First-principles data

monoclinic MgPbSn2Te4 [P2/m, monoclinic], +4.5% (001) biaxial strain, out-of-plane dimension fixed by PBEsol (remark: doubtful: the gap is so narrow that the bands may be crossed or inverted) → theoretical bandgap 0.05 eV
orthorhombic InSnF5 [Immm, orthorhombic] by vdW-DF → ΔHf -2.34 eV per atom
rhombohedral BeCdZn2S4 [R3m, rhombohedral] by r2SCAN → cell parameter a 3.788 angstrom, cell parameter along the c axis 37.86 angstrom, mass density 4.029 g/cc, ⟨dNN⟩ 2.272 angstrom, min. S–1NN distance 2.080 angstrom, maximum distance from S to its first-shell neighbors 2.508 angstrom
monoclinic Ta2V2CN3 [Pm, monoclinic] by PBEsol → electrical resistivity at 300 K 28.1 uOhm cm
orthorhombic VNb2CN2 [Amm2, orthorhombic] by optB88-vdW → theoretical bandgap 0.00 eV
trigonal InGaAlAs3 [P3m1, trigonal], under uniaxial strain of +1.5% in the [0001] direction by PBEsol+D3(BJ) → atomic volume 24.1 Å3/atom
InSc2Al2N5 [Imm2] by r2SCAN (remark: doubtful) → directional harmonic mean hole mass ⟨1/mh*⟩⁻¹ 1.118 m_e
cubic CuAl3 [Pm-3n, cubic] by r2SCAN → electrical resistivity at 300 K 14.5 uOhm cm
tetragonal Y2CdCu3 [P4mm, tetragonal] by PBEsol → atomic volume 18.5 Å3/atom
Rb2SeCl4IBr [I4mm] by PBEsol (remark: without LO-TO splitting) → maximum zone-center phonon frequency (no LO-TO splitting) 264 cm^-1
orthorhombic TaSi2 [Fddd, orthorhombic], +2.25% [100]/[001] shear strain by SevenNet-0 (machine-learned potential) → strain-induced change in total energy 1.404 meV per atom, σ_shear 1.350 GPa
monoclinic InGaBAlSb4 [Pm, monoclinic] by r2SCAN → theoretical bandgap 0.00 eV